Calculated properties

MgBeSe2 (I-42d); r²SCAN; density: 3.72 g/cm³; E_hull (compound itself excluded from the hull): 44 meV atom⁻¹; energy of cohesion: 3.80 eV per atom
Mn-Fe-Al compound Mn4Fe3Al (P4mm, No. 99); r²SCAN; density: 6.57 g/cm³; E_hull (compound itself excluded from the hull): 56 meV atom⁻¹; energy of cohesion: 3.86 eV per atom; total DOS at the Fermi energy: 0.72 per eV per atom
niobium copper silicide (Nb4CuSi) (P4/mcc, No. 124); r²SCAN+rVV10; density: 7.99 g/cm³; E_hull (compound itself excluded from the hull): 52 meV atom⁻¹; energy of cohesion: 6.29 eV per atom; total DOS at the Fermi energy: 0.84 per eV per atom
Fe-Ni compound Fe5Ni3 (P4/mmm, No. 123); r²SCAN; density: 8.27 g/cm³; E_hull (compound itself excluded from the hull): 34 meV atom⁻¹; energy of cohesion: 4.71 eV per atom; total DOS at the Fermi energy: 0.66 per eV per atom
potassium silver phosphide (K2AgP) (Cmcm, No. 63); r²SCAN; density: 3.21 g/cm³; E_hull (compound itself excluded from the hull): -42 meV atom⁻¹; energy of cohesion: 2.44 eV per atom
Zr4AgIn3 (I4/mmm); r²SCAN; density: 7.94 g/cm³; E_hull (compound itself excluded from the hull): 25 meV atom⁻¹; energy of cohesion: 4.43 eV per atom; total DOS at the Fermi energy: 0.84 per eV per atom
potassium ytterbium selenide (KYbSe2) (R-3m, No. 166); r²SCAN+rVV10; density: 5.48 g/cm³; E_hull (compound itself excluded from the hull): -31 meV atom⁻¹; energy of cohesion: 3.97 eV per atom; total DOS at the Fermi energy: 0.76 per eV per atom
La-Ag-In compound La3Ag4In4 (Immm, No. 71); r²SCAN; density: 7.72 g/cm³; E_hull (compound itself excluded from the hull): 66 meV atom⁻¹; energy of cohesion: 3.42 eV per atom; total DOS at the Fermi energy: 1.10 per eV per atom
vanadium silicide (V5Si3) (I4/mcm, No. 140); r²SCAN; density: 5.48 g/cm³; E_hull (compound itself excluded from the hull): -74 meV atom⁻¹; energy of cohesion: 5.29 eV per atom; total DOS at the Fermi energy: 0.58 per eV per atom; vs expt.: density 5.27 g/cm³
molybdenum selenide (Mo3Se4) (P6_3/m, No. 176); r²SCAN+rVV10; density: 7.02 g/cm³; E_hull (compound itself excluded from the hull): 179 meV atom⁻¹; energy of cohesion: 4.58 eV per atom; total DOS at the Fermi energy: 0.25 per eV per atom; vs expt.: Mo3Se4 (R-3): density 6.8 g/cm³ (X-ray density from lattice parameters)
barium molybdenum nitride (Ba2MoN3) (Cmce, No. 64); r²SCAN; density: 5.80 g/cm³; E_hull (compound itself excluded from the hull): 32 meV atom⁻¹; energy of cohesion: 5.01 eV per atom; total DOS at the Fermi energy: 0.37 per eV per atom
CdAsP (Pna21); r²SCAN; density: 4.73 g/cm³; E_hull (compound itself excluded from the hull): 27 meV atom⁻¹; energy of cohesion: 2.59 eV per atom
LaPdIn5 (P4/mmm); PBEsol; density: 8.12 g/cm³; E_hull (compound itself excluded from the hull): -4 meV atom⁻¹; total DOS at the Fermi energy: 0.43 per eV per atom
titanium phosphide (Ti3P) (P4_2/n, No. 86); r²SCAN; density: 4.72 g/cm³; E_hull (compound itself excluded from the hull): -53 meV atom⁻¹; energy of cohesion: 5.29 eV per atom; total DOS at the Fermi energy: 0.61 per eV per atom; vs expt.: density 4.64 g/cm³ (X-ray)
CdIn2F4 (I4/mmm); r²SCAN+rVV10; density: 6.13 g/cm³; E_hull (compound itself excluded from the hull): -1 meV atom⁻¹; energy of cohesion: 3.62 eV per atom
lanthanum bismuth telluride (LaBi3Te6) (R3m, No. 160); r²SCAN+rVV10; density: 7.07 g/cm³; E_hull (compound itself excluded from the hull): 50 meV atom⁻¹; energy of cohesion: 3.31 eV per atom
angelellite (As2Fe4O11) (P-1, No. 2); r²SCAN+U; density: 4.77 g/cm³; E_hull (compound itself excluded from the hull): -2 meV atom⁻¹; vs expt.: density 4.95 g/cm³ (angelellite, measured specific gravity, natural mineral with some Sb)
CaGeSe2 (Pm, No. 6); r²SCAN; density: 4.40 g/cm³; E_hull (compound itself excluded from the hull): 39 meV atom⁻¹; energy of cohesion: 4.00 eV per atom
Rb2GeF6 (P-3m1); r²SCAN; density: 4.23 g/cm³; E_hull (compound itself excluded from the hull): -64 meV atom⁻¹; energy of cohesion: 4.19 eV per atom
iron titanium fluoride (FeTi7F24) (P-1, No. 2); r²SCAN+U; density: 3.14 g/cm³; E_hull (compound itself excluded from the hull): 4 meV atom⁻¹
N28OTi42 (R-3, No. 148), spin-paired calculation; r²SCAN; density: 5.15 g/cm³; energy of cohesion: 6.36 eV per atom; total DOS at the Fermi energy: 0.312 per eV per atom
wurtzite-stannite Ag2HgS4Sn; r²SCAN+rVV10; density: 5.67 g/cm³; E_hull (compound itself excluded from the hull): 17 meV atom⁻¹; energy of cohesion: 3.15 eV per atom; vs expt.: Ag2HgS4Sn (orthorhombic): density 5.774 g/cm³ (calculated from lattice parameters, X-ray)
rhodium antimonide (Rh2Sb) (Pnma, No. 62); r²SCAN+rVV10; density: 11.39 g/cm³; E_hull (compound itself excluded from the hull): -3 meV atom⁻¹; energy of cohesion: 5.15 eV per atom; total DOS at the Fermi energy: 0.60 per eV per atom
Y-Co-Ga compound YCoGa (Pnma, No. 62); PBEsol; density: 7.06 g/cm³; E_hull (compound itself excluded from the hull): -23 meV atom⁻¹; total DOS at the Fermi energy: 0.68 per eV per atom
MoO28Sc8Si7 (Cm, No. 8); r²SCAN0; density: 3.57 g/cm³; E_hull (compound itself excluded from the hull): 30 meV atom⁻¹
Pd3P2S8 (P-3m1); r²SCAN+rVV10; density: 3.57 g/cm³; energy of cohesion: 3.84 eV per atom
In-Sn-Bi compound InSn2Bi (I-42d, No. 122); PBEsol; density: 6.32 g/cm³; E_hull (compound itself excluded from the hull): 127 meV atom⁻¹; total DOS at the Fermi energy: 0.15 per eV per atom
bismuth arsenide (BiAs) (R3m, No. 160); r²SCAN+D4; density: 8.41 g/cm³; E_hull (compound itself excluded from the hull): -44 meV atom⁻¹; total DOS at the Fermi energy: 0.02 per eV per atom
Ba-In-Bi compound Ba3In4Bi4 (C2/m, No. 12); r²SCANh; density: 6.63 g/cm³; E_hull (compound itself excluded from the hull): 36 meV atom⁻¹
barium iridium oxide (Ba3Ir2O9) (R-3m, No. 166); r²SCAN; density: 7.98 g/cm³; E_hull (compound itself excluded from the hull): 10 meV atom⁻¹; energy of cohesion: 5.18 eV per atom
Rh-Sn compound RhSn3 (Cmce, No. 64); r²SCAN; density: 8.69 g/cm³; E_hull (compound itself excluded from the hull): 33 meV atom⁻¹; energy of cohesion: 4.04 eV per atom; total DOS at the Fermi energy: 0.29 per eV per atom
sodium calcium vanadium oxide (NaCa7V8O16) (C2/m, No. 12); HSE06; density: 4.41 g/cm³; E_hull (compound itself excluded from the hull): 20 meV atom⁻¹